Relaxed structures from a DFT study of these cases:
- C on O's site with added H near the interface of amorphous HfO2 on amorphous InGa3Zn2O8
- C on O's site near the interface of amorphous HfO2 on amorphous InGa3Zn2O8

They can include metastable forms and reference structures, such as a clean host or a free molecule. Learned potentials proposed many of the starting structures, and made any amorphous part.

A periodic cell (CGa30Hf40In10O159Zn20, charge +1, net moment 1 μB), relaxed in r2SCAN:
260
Lattice="11 0 0 0 11 0 0 0 25.96" pbc="T T T"
O 6.235 8.402 0.016
Ga 0.843 4.874 0.131
O 0.645 1.329 0.394
Ga 1.81 9.414 0.558
O 4.165 0.025 0.691
Zn 4.719 1.909 0.76
O 4.484 5.789 0.782
O 10.275 5.873 0.92
O 0.371 8.251 0.86
O 3.426 8.513 0.959
In 9.804 2.416 1.107
O 7.756 9.928 1.277
Zn 7.331 0.826 1.619
O 1.805 5.618 1.603
O 7.173 5.849 1.68
Zn 7.075 8.007 1.782
In 9.827 9.792 1.788
O 1.253 10.44 2
Ga 1.497 1.321 2.123
O 3.209 2.157 2.111
Zn 5.657 4.652 2.068
O 6.114 2.672 2.237
Ga 0.484 6.856 2.225
Ga 4.438 9.883 2.177
O 0.63 3.082 2.315
O 9.034 7.744 2.331
O 9.328 0.851 2.51
Zn 2.549 3.968 2.504
Ga 8.874 5.696 2.501
In 3.445 6.834 2.536
O 9.051 3.776 2.656
O 5.831 0.102 2.839
O 5.209 8.142 2.877
O 1.689 7.954 3.088
Zn 4.737 1.836 3.393
O 4.165 4.873 3.36
O 10.626 5.873 3.568
Zn 7.665 2.851 3.66
Ga 10.936 4.056 3.748
Ga 1.474 9.692 3.802
O 3.427 10.174 3.765
O 10.406 9.624 3.917
O 1.152 0.848 4.058
Ga 6.923 10.607 4.227
O 8.185 6.051 4.291
O 1.862 4.051 4.542
In 9.239 7.878 4.49
O 7.295 8.848 4.492
In 10.07 0.722 4.598
Ga 5.635 7.959 4.684
O 3.082 6.738 4.839
O 7.972 0.998 4.952
O 6.533 3.611 4.984
O 3.95 1.751 5.144
O 10.312 2.914 5.055
Ga 3.419 5.013 5.128
In 1.92 2.169 5.468
Ga 7.169 5.219 5.524
Ga 3.98 10.683 5.509
O 5.779 6.414 5.65
O 1.634 9.33 5.661
O 5.835 10.884 5.678
Ga 2.716 7.934 6.13
O 4.504 8.654 6.074
Zn 5.11 2.983 6.178
O 9.737 7.91 6.495
O 10.409 0.158 6.628
Ga 7.064 0.818 6.683
Ga 10.414 3.425 6.834
O 3.928 4.404 6.805
Zn 0.051 9.318 6.809
O 7.978 5.116 7.198
O 10.623 5.194 7.165
O 1.044 2.618 7.26
Zn 5.53 7.378 7.322
O 6.28 2.243 7.505
C 3.59 10.805 7.468
Ga 9.188 6.511 7.556
O 9.134 2.432 7.695
O 2.047 7.428 7.767
O 4.658 0.045 8.048
O 7.923 10.789 7.993
O 7.353 7.544 8.139
Ga 9.651 0.697 8.202
Zn 0.944 5.869 8.307
In 7.633 3.573 8.646
O 0.468 9.691 8.729
Ga 4.105 4.642 8.765
O 4.517 6.665 8.802
Ga 7.67 9.183 8.877
Ga 2.245 10.273 8.855
Zn 1.705 2.519 8.995
O 3.693 2.832 9.134
Zn 5.331 1.674 9.198
O 10.188 6.795 9.205
O 5.921 4.583 9.481
Ga 2.861 7.369 9.507
O 2.398 5.414 9.601
O 3.426 9.131 9.805
O 1.933 0.713 9.963
O 9.775 0.896 10.042
Ga 10.794 8.578 10.043
O 7.078 2.054 10.075
In 6.25 6.601 10.093
O 9.018 9.183 10.162
O 6.387 8.952 10.28
O 8.795 4.126 10.461
O 1.062 3.098 10.709
Ga 9.496 5.83 10.69
O 1.327 7.669 10.659
O 4.851 0.675 10.786
Ga 4.809 9.865 10.835
Ga 8.172 0.899 11.008
Zn 0.411 0.358 11.06
O 8.046 6.836 11.104
In 3.255 1.919 11.231
Ga 1.798 4.728 11.406
Zn 7.189 3.458 11.554
O 3.506 3.959 11.685
O 10.93 5.277 11.694
Ga 7.911 8.755 11.684
O 5.03 6.674 11.806
O 0.114 9.534 11.87
In 10.217 3.088 12.003
O 7.643 10.6 12.189
O 8.258 2.044 12.505
Ga 4.673 5.049 12.501
Ga 1.125 7.972 12.532
O 4.684 9.386 12.552
O 10.932 1.227 12.756
O 2.776 0.849 12.944
O 6.209 4.156 12.95
O 2.098 6.251 12.859
Zn 5.716 7.912 13.245
O 1.245 3.641 13.294
O 10.578 7.339 13.43
O 7.609 8.149 13.369
Zn 10.353 10.368 13.441
Zn 3.446 10.153 13.691
O 9.671 4.135 13.813
Hf 0.232 5.442 13.876
Hf 7.36 0.752 14.082
Hf 1.484 1.849 14.087
O 2.102 8.575 14.076
O 4.288 5.205 14.362
Zn 8.919 7.372 14.562
O 5.672 1.997 14.679
Hf 3.148 6.862 14.739
O 8.904 10.635 14.702
Hf 5.755 3.992 15.014
O 4.903 7.867 14.996
O 0.54 10.816 15.037
O 8.387 2.079 15.337
O 6.087 10.581 15.273
O 1.644 5.585 15.387
O 2.937 2.353 15.49
O 7.347 5.016 15.585
O 10.062 5.884 15.623
O 3.281 10.513 15.579
O 0.267 2.24 15.701
Hf 9.144 4.001 15.825
Hf 9.896 0.817 16.084
Hf 4.56 0.964 16.103
O 7.917 7.827 16.163
Hf 1.523 9.437 16.168
Hf 6.14 8.833 16.429
O 2.653 7.636 16.613
O 10.957 8.07 16.686
O 5.384 3.942 17.002
Hf 1.783 2.971 17.131
O 10.942 4.095 17.098
Hf 0.663 6.175 17.083
O 10.137 10.353 17.47
O 5.919 1.202 17.587
O 5.456 7.171 17.569
O 8.424 4.25 17.733
Hf 9.114 8.47 17.73
Hf 6.843 5.613 17.775
O 9.486 1.811 17.86
O 3.47 1.866 17.882
O 4.926 9.7 17.927
O 7.486 9.695 17.865
O 2.119 10.043 17.916
O 2.169 4.793 18.021
Hf 3.661 8.066 18.432
O 1.017 1.734 18.525
O 8.225 6.83 18.685
Hf 5.25 2.838 18.77
Hf 10.027 3.629 18.916
O 10.735 5.751 18.922
O 1.634 7.495 18.994
Hf 10.057 0.396 19.223
Hf 6.383 10.929 19.18
Hf 2.66 0.48 19.304
O 6.072 4.753 19.405
O 10.116 8.435 19.533
O 3.813 6.433 19.656
O 6.891 2.093 19.773
Hf 1.759 5.598 19.917
O 4.611 0.923 19.98
O 3.246 9.408 20.092
O 8.334 10.798 20.084
O 0.754 10.786 20.188
O 0.719 3.869 20.32
O 8.854 4.524 20.304
O 9.848 2.055 20.435
O 4.171 3.432 20.417
Hf 9.44 6.508 20.45
Hf 0.952 8.764 20.495
O 6.105 9.739 20.889
O 2.357 1.575 21.124
Hf 4.723 5.318 21.146
Hf 7.565 3.259 21.253
O 0.383 6.791 21.277
O 8.024 7.689 21.316
Hf 0.547 2.247 21.506
O 2.643 5.593 21.742
Hf 8.053 9.643 21.772
Hf 4.36 9.04 21.859
O 10.215 9.467 21.916
Hf 4.202 1.996 21.975
O 6.612 4.907 21.976
O 5.26 7.172 21.993
O 2.265 8.449 22.141
O 6.211 2.135 22.503
O 9.104 5.752 22.523
O 4.24 10.959 22.533
O 8.7 2.779 22.884
O 4.215 3.959 22.881
Hf 7.187 6.692 22.94
O 0.501 3.451 23.101
Hf 1.617 6.778 23.058
O 0.403 0.934 23.233
O 7.061 8.749 23.422
O 8.596 10.786 23.457
Hf 10.617 10.153 23.706
Hf 9.688 4.329 23.787
O 3.175 1.714 24.034
O 0.327 8.222 23.963
O 4.234 8.908 24.025
Hf 7.133 2.224 24.37
O 3.064 6.36 24.423
O 0.267 5.8 24.474
O 5.74 5.984 24.471
Hf 3.901 10.84 24.552
Hf 1.274 2.162 24.658
Hf 4.12 4.512 24.735
O 6.068 0.343 24.783
O 8.367 6.8 24.765
O 8.014 4.018 24.933
O 1.903 10.316 24.935
Hf 7.457 9.893 25.091
O 5.46 3.072 25.373
Hf 10.153 7.38 25.358
Hf 4.578 7.467 25.41
O 9.554 9.448 25.422
O 10.658 3.496 25.501
O 2.319 3.83 25.472
Zn 7.201 5.533 25.766
O 8.229 1.425 25.928

A periodic cell (CGa30Hf40In10O159Zn20, charge +4), relaxed in r2SCAN:
260
Lattice="11 0 0 0 11 0 0 0 25.96" pbc="T T T"
O 8.198 1.448 0.042
Ga 0.852 4.883 0.129
O 6.17 8.47 0.058
O 0.628 1.325 0.396
Ga 1.81 9.42 0.537
O 4.235 0.038 0.69
Zn 4.74 1.923 0.755
O 4.469 5.813 0.809
O 10.265 5.878 0.944
O 0.393 8.234 0.874
O 3.416 8.509 0.973
In 9.803 2.412 1.095
O 7.802 9.865 1.304
O 1.789 5.613 1.639
Zn 7.364 0.736 1.651
O 7.183 5.845 1.688
Zn 7.117 7.964 1.729
In 9.875 9.775 1.79
Zn 5.611 4.669 2.023
O 1.203 10.429 1.989
Ga 1.477 1.314 2.107
O 3.191 2.13 2.12
Ga 4.526 9.813 2.068
Ga 0.464 6.853 2.248
O 6.012 2.682 2.307
O 0.622 3.066 2.328
O 9.079 7.736 2.401
O 9.351 0.818 2.524
Zn 2.547 3.951 2.488
Ga 8.885 5.689 2.505
In 3.424 6.836 2.52
O 9.042 3.763 2.664
O 5.881 0.059 2.898
O 5.248 8.098 2.866
O 1.663 7.94 3.169
Zn 4.643 1.7 3.387
O 4.148 4.873 3.373
Zn 7.562 2.943 3.56
O 10.621 5.848 3.604
O 3.46 10.147 3.607
Ga 10.936 4.037 3.746
Ga 1.497 9.717 3.777
O 10.476 9.602 4.004
O 1.163 0.826 4.062
O 8.164 6.028 4.324
Ga 6.919 10.562 4.325
In 9.28 7.842 4.524
In 10.075 0.705 4.573
O 1.872 3.998 4.567
Ga 5.702 7.868 4.633
O 7.32 8.819 4.607
O 3.09 6.73 4.877
O 8.004 0.925 4.991
O 10.336 2.89 5.063
O 6.56 3.521 5.069
Ga 3.4 4.991 5.119
O 3.83 1.506 5.208
Ga 4.049 10.499 5.323
In 1.814 2.14 5.53
Ga 7.159 5.168 5.551
O 5.753 6.363 5.654
O 1.969 9.573 5.72
O 5.813 10.926 5.788
O 4.551 8.704 6.017
Zn 5.062 2.84 6.12
Ga 2.773 7.943 6.14
O 9.89 7.902 6.502
O 10.511 0.182 6.624
Ga 7.172 0.889 6.692
Ga 10.311 3.437 6.828
O 3.908 4.28 6.761
Zn 0.191 9.363 6.78
O 7.966 5.114 7.23
O 10.558 5.186 7.237
O 0.947 2.711 7.301
Zn 5.628 7.384 7.286
O 6.198 2.175 7.535
C 2.996 0.706 7.579
O 9.017 2.347 7.592
Ga 9.193 6.545 7.559
O 2.058 7.412 7.737
O 3.907 0.064 7.803
O 7.96 10.768 7.969
O 7.443 7.562 8.066
Ga 9.688 0.66 8.181
Zn 0.95 5.852 8.284
In 7.629 3.547 8.656
Ga 4.099 4.56 8.7
O 4.593 6.562 8.681
O 0.383 9.645 8.746
Ga 7.671 9.184 8.859
Zn 1.648 2.457 8.989
O 3.639 2.765 9.106
Zn 5.364 1.753 9.247
O 10.226 6.818 9.26
Ga 2.996 7.252 9.414
O 5.884 4.492 9.455
O 3.668 9.049 9.504
O 2.406 5.405 9.581
Ga 2.005 9.775 9.635
O 1.925 0.54 10.028
O 9.759 0.919 10.008
O 7.082 2.05 10.109
In 6.258 6.505 10.08
Ga 10.652 8.54 10.061
O 6.388 8.874 10.226
O 8.949 9.238 10.19
O 8.787 4.105 10.434
O 4.76 0.583 10.589
O 1.546 8.031 10.56
O 1.119 2.985 10.73
Ga 9.49 5.79 10.704
Ga 4.867 9.8 10.791
Ga 8.169 0.87 11.015
O 8.047 6.823 11.046
Zn 0.323 0.443 11.1
In 3.233 1.873 11.233
Ga 1.816 4.652 11.466
Zn 7.231 3.445 11.608
O 3.54 3.92 11.642
O 10.954 5.229 11.638
O 4.993 6.644 11.726
Ga 7.86 8.748 11.691
O 0.062 9.521 11.833
In 10.224 3.077 12.065
O 7.53 10.595 12.167
O 8.3 2.015 12.498
Ga 4.673 5.033 12.491
Ga 1.129 7.994 12.538
O 4.554 9.297 12.462
O 10.937 1.223 12.798
O 2.069 6.275 12.777
O 6.22 4.176 12.947
O 2.814 0.835 12.95
Zn 5.666 7.883 13.214
O 1.253 3.644 13.267
O 10.538 7.324 13.326
O 7.562 8.095 13.343
Zn 10.372 10.346 13.475
Zn 3.484 10.136 13.73
O 9.659 4.162 13.794
Hf 0.222 5.46 13.864
Hf 7.356 0.769 14.113
Hf 1.53 1.841 14.121
O 2.078 8.581 14.066
O 4.274 5.237 14.326
Zn 8.879 7.334 14.561
O 5.685 2.024 14.691
Hf 3.141 6.897 14.745
O 8.904 10.642 14.697
Hf 5.731 4.019 15.036
O 4.887 7.908 14.968
O 0.56 10.835 15.018
O 6.072 10.592 15.245
O 8.404 2.097 15.33
O 1.631 5.617 15.354
O 2.966 2.395 15.483
O 7.337 5.035 15.574
O 10.052 5.905 15.586
O 3.262 10.541 15.582
O 0.302 2.25 15.701
Hf 9.127 4.025 15.836
Hf 9.912 0.839 16.082
Hf 4.564 0.979 16.119
O 7.917 7.84 16.16
Hf 1.495 9.458 16.209
Hf 6.146 8.853 16.434
O 2.65 7.665 16.604
O 10.95 8.071 16.674
O 5.372 3.975 17.005
Hf 1.795 2.994 17.142
O 10.938 4.119 17.081
Hf 0.664 6.183 17.085
O 5.453 7.198 17.548
O 10.193 10.368 17.453
O 5.936 1.23 17.581
O 8.421 4.274 17.731
Hf 9.12 8.491 17.728
O 9.498 1.828 17.848
Hf 6.843 5.647 17.786
O 7.503 9.733 17.838
O 3.479 1.878 17.875
O 4.934 9.733 17.913
O 2.127 10.055 17.934
O 2.169 4.823 18.006
Hf 3.662 8.094 18.436
O 1.029 1.764 18.531
O 8.227 6.86 18.688
Hf 5.263 2.861 18.774
Hf 10.035 3.651 18.919
O 10.735 5.769 18.917
O 1.637 7.514 18.988
Hf 10.067 0.415 19.219
Hf 6.396 10.952 19.178
Hf 2.674 0.502 19.314
O 6.078 4.78 19.407
O 10.122 8.456 19.528
O 3.823 6.462 19.655
O 6.901 2.116 19.78
Hf 1.768 5.621 19.92
O 4.627 0.947 19.978
O 3.26 9.43 20.092
O 8.345 10.811 20.079
O 0.76 10.812 20.192
O 0.728 3.889 20.318
O 8.868 4.546 20.316
O 9.859 2.074 20.426
O 4.178 3.452 20.412
Hf 9.447 6.53 20.453
Hf 0.956 8.787 20.493
O 6.115 9.75 20.876
O 2.374 1.587 21.13
Hf 4.735 5.34 21.14
Hf 7.579 3.274 21.262
O 0.389 6.805 21.276
O 8.031 7.702 21.33
Hf 0.564 2.259 21.498
O 2.655 5.613 21.74
Hf 8.056 9.659 21.767
Hf 4.372 9.051 21.852
O 10.219 9.477 21.914
Hf 4.22 2.012 21.964
O 6.622 4.923 21.983
O 5.268 7.183 22.008
O 2.272 8.462 22.134
O 6.224 2.158 22.523
O 4.266 10.973 22.531
O 9.111 5.773 22.565
O 8.719 2.772 22.889
O 4.221 3.97 22.874
Hf 7.193 6.705 22.947
Hf 1.624 6.795 23.048
O 0.537 3.454 23.107
O 0.421 0.943 23.232
O 7.043 8.769 23.422
O 8.606 10.791 23.471
Hf 10.624 10.169 23.697
Hf 9.72 4.315 23.776
O 0.346 8.242 23.974
O 4.221 8.915 24.023
O 3.208 1.737 24.052
Hf 7.151 2.228 24.374
O 3.059 6.348 24.431
O 0.273 5.811 24.488
O 5.746 5.988 24.499
Hf 3.942 10.857 24.539
Hf 1.295 2.156 24.658
Hf 4.117 4.502 24.721
O 6.106 0.346 24.784
O 8.339 6.885 24.814
O 8.05 4.021 24.94
O 1.939 10.358 24.952
Hf 7.475 9.875 25.082
O 5.486 3.099 25.398
Hf 10.164 7.389 25.352
Hf 4.571 7.463 25.381
O 9.586 9.472 25.442
O 10.676 3.501 25.507
O 2.332 3.827 25.51
Zn 7.232 5.526 25.759

A periodic cell (CGa30Hf40In10O159Zn20, charge -1, net moment 1 μB), relaxed in r2SCAN:
260
Lattice="11 0 0 0 11 0 0 0 25.96" pbc="T T T"
O 6.298 8.392 0.018
Ga 0.877 4.839 0.205
O 0.638 1.327 0.367
Ga 1.839 9.364 0.578
O 4.537 5.741 0.735
O 4.315 10.986 0.657
O 0.504 8.108 0.839
O 10.302 5.842 0.943
O 3.474 8.463 0.926
Zn 4.807 1.89 0.979
In 9.76 2.438 1.091
O 7.735 9.967 1.307
Zn 7.319 0.856 1.706
O 1.858 5.527 1.67
O 7.189 5.863 1.716
Zn 7.102 7.987 1.796
In 9.826 9.817 1.82
O 1.087 10.393 1.953
Ga 1.426 1.307 2.125
O 3.175 2.035 2.119
O 6.275 2.61 2.141
Zn 5.742 4.553 2.111
Ga 4.513 9.781 2.105
O 0.604 3.059 2.34
Ga 0.558 6.801 2.264
O 9.045 7.781 2.324
O 9.37 0.867 2.473
O 8.953 3.757 2.549
Ga 8.918 5.649 2.519
In 3.505 6.748 2.529
Zn 2.638 3.826 2.696
O 5.246 8.085 2.886
O 5.812 0.049 2.959
O 1.772 7.902 3.113
O 4.247 4.864 3.361
O 3.381 10.232 3.493
Zn 7.651 2.841 3.638
O 10.627 5.842 3.555
Zn 4.135 1.065 3.676
Ga 1.551 9.695 3.759
Ga 0.125 4.073 3.853
O 10.365 9.646 3.952
O 1.209 0.829 4.067
O 8.219 6.072 4.29
Ga 6.813 10.662 4.436
In 10.134 0.796 4.537
In 9.16 7.944 4.494
O 1.853 4.182 4.561
O 7.202 8.899 4.634
Ga 5.573 7.914 4.72
O 8.058 1.003 4.907
O 3.381 6.758 4.894
O 3.798 2.311 5.03
O 10.185 2.995 5.012
O 6.702 3.564 5.093
Ga 3.449 4.918 5.166
Ga 7.262 5.203 5.548
O 1.611 9.226 5.578
O 5.912 6.422 5.685
O 5.937 0.213 5.941
In 2.057 1.509 5.935
Ga 2.774 7.956 6.114
Zn 5.168 2.926 6.163
O 4.614 8.638 6.266
O 9.736 7.93 6.482
O 10.713 0.318 6.556
Zn 0.049 9.356 6.708
Ga 7.486 1.094 6.755
Ga 10.394 3.42 6.792
O 4.104 4.507 6.866
Ga 4.716 10.384 7.037
C 2.963 0.084 7.236
O 1.049 2.792 7.278
O 7.907 5.192 7.298
O 10.49 5.183 7.258
Zn 5.618 7.184 7.401
O 6.315 2.285 7.575
O 9.073 2.315 7.583
Ga 9.094 6.63 7.626
O 2.021 7.423 7.716
O 8.277 10.753 7.825
Ga 9.917 0.576 8.233
Zn 0.915 5.862 8.238
O 7.37 7.628 8.234
O 5.742 10.333 8.582
In 7.663 3.585 8.68
O 0.304 9.851 8.703
Ga 4.171 4.636 8.79
Ga 2.168 10.382 8.818
O 4.518 6.646 8.891
Ga 7.395 9.403 8.857
Zn 1.714 2.583 9.002
Zn 5.441 1.438 9.135
O 3.729 2.835 9.151
O 10.158 6.891 9.219
Ga 2.808 7.395 9.458
O 5.979 4.598 9.611
O 2.34 5.459 9.592
O 3.352 9.171 9.673
O 1.914 0.763 10.014
Ga 10.671 8.679 10.02
O 9.874 1.013 10.068
O 7.132 2.021 10.086
In 6.293 6.63 10.185
O 8.896 9.32 10.152
O 8.831 4.147 10.453
O 6.381 8.81 10.505
O 1.26 7.792 10.613
O 1.07 3.148 10.737
Ga 9.524 5.862 10.68
Ga 4.804 9.85 10.678
O 4.83 0.674 10.776
Ga 8.262 0.907 11.014
Zn 0.453 0.422 11.157
In 3.306 1.976 11.182
O 8.112 6.838 11.206
Ga 1.805 4.794 11.382
Zn 7.163 3.449 11.53
O 3.504 4.014 11.677
O 10.944 5.321 11.699
Ga 7.91 8.787 11.699
O 5.053 6.674 11.88
O 0.053 9.599 11.881
In 10.233 3.124 11.993
O 7.661 10.667 12.233
O 4.508 9.371 12.421
O 8.309 2.091 12.505
Ga 4.694 5.05 12.52
Ga 1.109 8.039 12.495
O 10.963 1.292 12.846
O 2.089 6.326 12.825
O 2.82 0.961 12.942
O 6.199 4.109 12.974
Zn 5.667 8.044 13.201
O 1.284 3.731 13.329
O 10.57 7.405 13.426
O 7.569 8.235 13.402
Zn 10.344 10.399 13.48
Zn 3.434 10.231 13.639
O 9.703 4.172 13.814
Hf 0.232 5.513 13.865
Hf 7.397 0.799 14.083
Hf 1.552 1.96 14.089
O 2.086 8.62 14.069
O 4.271 5.233 14.375
Zn 8.909 7.455 14.54
O 5.716 2.017 14.712
Hf 3.157 6.92 14.702
O 8.896 10.666 14.748
Hf 5.714 4.01 15.038
O 4.902 7.929 14.987
O 0.497 10.762 15.07
O 8.459 2.128 15.34
O 6.102 10.607 15.278
O 1.645 5.665 15.364
O 3.029 2.448 15.506
O 3.28 10.578 15.54
O 7.31 5.053 15.586
O 10.058 5.943 15.619
O 0.407 2.169 15.768
Hf 9.116 4.081 15.802
Hf 9.929 0.84 16.107
Hf 4.591 0.98 16.117
O 7.939 7.871 16.169
Hf 1.556 9.452 16.156
Hf 6.154 8.855 16.423
O 2.685 7.659 16.608
O 10.979 8.102 16.716
O 5.397 3.938 17.032
O 10.949 4.108 17.054
Hf 0.673 6.199 17.075
Hf 1.821 2.98 17.154
O 10.098 10.379 17.51
O 5.943 1.201 17.614
O 5.468 7.18 17.561
O 8.43 4.269 17.721
Hf 9.124 8.487 17.75
Hf 6.84 5.623 17.799
O 9.513 1.831 17.886
O 3.488 1.866 17.899
O 4.927 9.709 17.921
O 7.478 9.689 17.907
O 2.136 10.086 17.905
O 2.175 4.819 18.014
Hf 3.676 8.076 18.434
O 1.035 1.771 18.572
O 8.23 6.839 18.689
Hf 5.273 2.836 18.802
Hf 10.047 3.645 18.898
O 10.747 5.761 18.907
O 1.651 7.512 18.996
Hf 6.405 10.934 19.218
Hf 10.074 0.419 19.255
Hf 2.672 0.49 19.325
O 6.07 4.767 19.419
O 10.132 8.432 19.551
O 3.831 6.449 19.677
O 6.917 2.093 19.793
Hf 1.779 5.619 19.922
O 4.628 0.925 19.994
O 3.256 9.416 20.098
O 8.361 10.804 20.119
O 0.772 10.785 20.193
O 0.725 3.897 20.321
O 8.853 4.525 20.269
O 4.187 3.436 20.437
Hf 9.461 6.499 20.449
O 9.848 2.083 20.466
Hf 0.966 8.766 20.52
O 6.139 9.743 20.933
O 2.364 1.603 21.136
Hf 4.744 5.318 21.18
Hf 7.617 3.248 21.283
O 0.41 6.785 21.274
O 8.051 7.684 21.316
Hf 0.556 2.286 21.527
O 2.658 5.579 21.748
Hf 8.103 9.626 21.808
Hf 4.372 9.04 21.872
O 10.268 9.459 21.936
Hf 4.211 2.006 22.007
O 6.645 4.897 21.979
O 5.296 7.175 22.012
O 2.288 8.432 22.154
O 6.231 2.135 22.5
O 9.141 5.723 22.479
O 4.231 10.959 22.524
O 8.708 2.809 22.937
O 4.251 3.972 22.909
Hf 7.239 6.674 22.952
O 0.48 3.472 23.119
Hf 1.64 6.754 23.083
O 0.438 0.928 23.23
O 7.194 8.708 23.486
O 8.673 10.763 23.481
Hf 10.667 10.146 23.741
Hf 9.667 4.378 23.868
O 3.179 1.71 24.02
O 0.341 8.2 23.968
O 4.292 8.917 24.021
Hf 7.118 2.203 24.401
O 3.114 6.364 24.41
O 0.319 5.787 24.511
O 5.804 5.967 24.464
Hf 3.935 10.854 24.565
O 6.089 0.314 24.684
Hf 1.279 2.178 24.662
O 8.475 6.605 24.743
Hf 4.154 4.486 24.796
O 8.031 3.949 25.042
O 1.944 10.285 24.964
Hf 7.507 9.953 25.146
O 5.44 3.005 25.398
Hf 10.2 7.355 25.398
Hf 4.64 7.455 25.384
O 10.681 3.497 25.517
O 2.336 3.825 25.466
O 9.608 9.418 25.488
Zn 7.206 5.495 25.817
O 8.232 1.296 25.875
